{"compound": "3C-SiC", "space_group": "F-43m", "system": "Sc on C's site, charge +1, Sc relaxed off the site, like an interstitial beside a vacancy, no free-carrier scattering", "method": "r²SCAN + T-matrix and Boltzmann transport", "remark": "this method missed its lab check on dopants that give free carriers; the defect's scattering is probably a little low; may not be converged in the phonon mesh", "threshold defect concentration (lowering the lattice thermal conductivity at 300 K by 10%) [cm⁻³]": 2.6e+18, "threshold defect concentration (lowering the lattice thermal conductivity at 300 K by 50%) [cm⁻³]": 4.7e+19}